formula	symmetry	theory	result
Sr2YbSi3O9	C2/c	DFT-r2SCAN	atomic volume 14.4 Å³/atom
Ga2Sn2O5	Pbcn	r2SCAN+rVV10	calculated band-gap energy 2.42 eV
CsWN2	Fd-3m	DFT-r2SCAN	E_f -0.60 eV/atom
CrTa18Nb4WS16	Pm	r2SCAN+rVV10	crystallographic density Dx 10.12 g/cm3; energy above the convex hull of competing phases 59 meV/atom; cohesive energy (E_coh) 6.81 eV/atom; electronic DOS g(EF) 0.22 per eV per atom